Simulation summary

| formula | symmetry | theory | electron work function [eV] |
|---|---|---|---|
| Co$_{4}$Mn$_{3}$Ge(111) | P4/mmm, tetragonal | r²SCAN | 4.0 |